Simulation summary

We ran HSE06 on Te_Se in bismuth oxyselenide (Bi2O2Se) [I4/mmm] (Te doping level: 20%) and found that its lattice constant a is 3.898 Å, its c-axis lattice parameter is 12.35 Å, its mean dopant-site bond length (CN = 20) is 3.580 Å and its lattice volume change on a per-atom basis is 1.992 %. When Au2CuAgIn4Te8 [Amm2] is calculated with MS-PBEl, the average volume per atom is 32.6 Å3/atom. We ran MS0 on a vanadium atom occupying an In lattice site in φ-AgIn2 (1/16 substitution) and found that its electronic DOS in a window of about ±0.4 eV centered on the Fermi energy is 0.403 states/eV per atom, its spin polarisation of the electronic states near the Fermi level is 5.46 %, its cell spin magnetic moment is 3.072 μ_B and its highest spin moment of any atom is 2.620 μ_B. We ran HSE06 on Li_Ag in rhombohedral silver fulminate (AgNCO) (1/6 substitution) and found that its calculated max. energy gap near EF is 4.303 eV and its calculated HOMO-LUMO energy gap ΔEHL is 4.303 eV. We ran r2SCAN+SOC on the (100) surface plane of W2NiP3 [C2/m] (18.2 Å thick layer) and found that its electronic DOS in a window of about ±0.2 eV centered on the Fermi energy is 0.474 states/eV per atom. When Cs2CdPb [Cmcm] is calculated with PET-OMat-S (machine-learned potential), the Hill shear modulus is 4.28 GPa, the Hill-averaged Young's modulus is 11.01 GPa, the ν_VRH is 0.285, the polycrystalline longitudinal elastic wave velocity vl is 1.721 km/s, the transverse sound velocity vt of the polycrystalline aggregate is 0.943 km/s and the Debye temperature derived from elastic moduli is 84.70 K. When a two-dimensional (2D) nanosheet of InAlS3 [Cmc2_1] (2-layer stack) is calculated with rVV10, the ionization potential is 6.91 eV. We ran PBEsol on Mn5Ni [P-62m] and found that its electronic DOS in a window of about ±0.4 eV centered on the Fermi energy is 1.245 states/eV per atom. We ran WC on Mg_In in InSbSnS [R3m] (1/8 substitution) (remark: doubtful: it includes the strain energy of another functional's geometry) and found that its substitutional energy is -0.30 eV. We ran HSE06 on FrTl2Cl3 [I4/mmm] and found that its calculated max. energy gap near EF is 4.099 eV and its calculated HOMO-LUMO energy gap ΔEHL is 4.099 eV. We ran LDA on neutral V_Se in TiMoSeTe3 [P-1] (supercell size: 24 atoms, reference: pure elements) (remark: doubtful: it includes the strain energy of another functional's geometry) and found that its ΔEf is 2.42 eV. We ran PBEsol on neutral B_i in AlBN2 [P-4m2] (32-atom host supercell) and found that its calculated max. energy gap near EF is 1.664 eV and its calculated HOMO-LUMO energy gap ΔEHL is 0.000 eV. When neutral O_i in ordered HfSe1.5Te0.5 [Pm] (24-atom host supercell) is calculated with GW (G0W0@HSE06), the calculated max. energy gap near EF is 1.244 eV and the calculated HOMO-LUMO energy gap ΔEHL is 1.244 eV. When the (101) surface plane of Co2Pt3Cu [P4/mmm] (7.8 Å thick layer) is calculated with PBEsol+DMFT, the largest long-lived d-shell local moment in the paramagnetic state is 1.818 μ_B and the largest instantaneous d-shell moment m_inst is 1.990 μ_B. When a (001) slab of Ge3Te4 (about 12 Å thick, with sulfur in place of the outermost tellurium) is calculated with r2SCAN (remark: doubtful), the electronic DOS in a window of about ±0.2 eV centered on the Fermi energy is 0.334 states/eV per atom. We ran r2SCAN on neutral V_Te in CsTe2O6 [Fd-3m] (36-atom host supercell) and found that its average outward displacement of the defect's nearest neighbors is 0.153 Å and its largest host-atom relaxation distance is 0.412 Å. We ran r2SCAN+SOC on neutral V_Pd in Ta2PdC [R-3m] (28-atom host supercell) and found that its electronic DOS in a window of about ±0.4 eV centered on the Fermi energy is 0.498 states/eV per atom. We ran r2SCAN on Pd10Au2In3Bi [Pmmm] and found that its average volume per atom is 16.7 Å3/atom. We ran r2SCAN+D3(BJ) on a two-dimensional (2D) nanosheet of NiTeS [P3m1] (number of layers: 1) and found that its E_f is -0.13 eV per atom. When the (110) surface plane of magnesium carbodiimide (MgCN2) [I-42d] (15.8 Å thick layer) is calculated with rev-vdW-DF2 (remark: doubtful: the cells may differ in a second way, such as a distortion that only some of them made, so their differences needn't come from the stated change), the calculated band gap is 3.95 eV. We ran HSE06 on P_N in V3Ga2N [P4_132] (1/4 substitution) and found that its electronic DOS in a window of about ±0.4 eV centered on the Fermi energy is 0.421 states/eV per atom. We ran PBEsol on BaAs2Te2Se6 [P-1] and found that its E_f is -0.36 eV per atom. We ran r2SCAN on neutral V_N (site 4 of 7) in In2Ga6N7As [P3m1] (48-atom host supercell) and found that its average outward displacement of the defect's nearest neighbors is -0.063 Å and its largest host-atom relaxation distance is 0.359 Å. We ran HSE06 on the (010) surface of Ca2ScOsO6 [P21/c] (11.2 Å film) (remark: not the ground state) and found that its net spin moment is 0.30 μ_B/atom. We ran SG4 on PbGe3Te12 [I4/mmm] (remark: doubtful: the cell and its end members may not have kept one structure) and found that its ΔE_mix vs. P4/mmm PbTe3 and P4/mmm GeTe3 is -1.439 meV per atom. When Mg3Lu3Ir2Au [P-62m] is calculated with PET-MAD-S 1.6 (machine-learned potential), the average volume per atom is 19.9 Å3/atom. We ran PBEsol on the (110) surface plane of TiTa2NbC4 [P4/mmm] (11.0 Å thick layer) and found that its electronic DOS in a window of about ±0.2 eV centered on the Fermi energy is 0.404 states/eV per atom. When a neutral Sb vacancy (site 4 of 5) in In2Al6As3Sb5 [R3m] (48-atom cell) is calculated with LDA (remark: doubtful), the cell spin magnetic moment is 0.000 μ_B and the highest spin moment of any atom is 0.000 μ_B. We ran PBEsol on BaAg2O2 [I4_1/amd] and found that its E_f is -1.14 eV per atom. When neutral V_S (next to 1 Nb and 2 Ta) in Ta2NbMoS8 [Pmm2] (24-atom host supercell) is calculated with rVV10, the electronic DOS in a window of about ±0.4 eV centered on the Fermi energy is 0.446 states/eV per atom. We ran HSE06 on a neutral P vacancy (site 1 of 3) in Al2PAs [C2] (36-atom cell) (remark: doubtful: a hybrid seldom loses a moment, so this one has probably kept a false state from its start) and found that its calculated max. energy gap near EF is 1.141 eV, its calculated HOMO-LUMO energy gap ΔEHL is 0.000 eV, its cell spin magnetic moment is 0.000 μ_B and its highest spin moment of any atom is 0.000 μ_B. When BeCuSeTe [Cc] is calculated with PBEsol, the power reflection coefficient at 589 nm is 7.919 %, the refractive index at a wavelength of 589 nm is 1.486, the 589 nm extinction coefficient is 0.524, the refractive index at a wavelength of 193 nm is 2.078 and the 193 nm extinction coefficient is 2.085.